Task: estimate the LDA result for Ti6ZnBi2 (space group P-62m) (on the lattice of Zr6ZnBi2).
Answer: density of states within about 0.2 eV of the Fermi level 0.960 states/eV per atom

Q: What does PBEsol give for MAX-phase GaTi2N (+1.5% uniaxial strain along [0001])?
A: The density of states within about 0.2 eV of the Fermi level is 0.407 states/eV per atom, the energy relative to the unstrained cell is 2.106 meV/atom and the uniaxial stress, positive in tension is 3.621 GPa.

Task: estimate the r2SCAN+D3(BJ) result for C4H4P8 (space group P21/c, No. 14).
Answer: density of states within about 0.4 eV of the Fermi level 0.174 states/eV per atom

Q: What does r2SCAN give for güggenite (Cu2MgO3) (+4.5% shear strain between [001] and [010])?
A: The density of states within about 0.4 eV of the Fermi level is 0.351 states/eV per atom, the energy relative to the unstrained cell is 2.421 meV/atom and the shear stress is 1.729 GPa.

Q: What does TM give for Cd2Zn3SeSTe3 (space group Cm)?
A: The computed band gap is 0.4 eV.

Q: What does SG4 give for Nb2Co2GeGa (space group Pmc21, No. 26) (on the lattice of Nb2Co2GeSi)?
A: The density of states within about 0.4 eV of the Fermi level is 0.702 states/eV per atom.

Task: estimate the HSE06 result for HfBa2Se4 (space group P21/m, No. 11).
Answer: electron effective mass 0.61 electron masses

Task: estimate the LDA result for RuPd3 (space group Pm-3m).
Answer: density of states within about 0.2 eV of the Fermi level 1.490 states/eV per atom, shear modulus (Hill average) 104.1 GPa, Young's modulus (Hill average) 275.3 GPa, elastic constant C11 346.2 GPa, elastic constant C12 215.3 GPa and elastic constant C44 142.0 GPa

Q: What does MS0 give for IrMo (space group R-3m, No. 166)?
A: The density of states within about 0.2 eV of the Fermi level is 0.734 states/eV per atom, the mean Fermi velocity is 6.701 10⁵ m/s and the energy relative to the Pmma structure is 234.7 meV/atom.

Q: What does MACE-MPA-0 (machine-learned potential) give for Pt3Sc2Ca (space group P4/mmm, No. 123) (+3% uniaxial strain along [001])?
A: The energy relative to the unstrained cell is 5.085 meV/atom and the uniaxial stress, positive in tension is 2.814 GPa.

Task: estimate the MS-PBEl result for TaHfS2Te2 (space group P3m1, No. 156).
Answer: density of states within about 0.2 eV of the Fermi level 0.544 states/eV per atom

Task: estimate the HSE06 result for InPt2Ti2Sb (space group I-42d, No. 122).
Answer: computed smallest direct gap 1.307 eV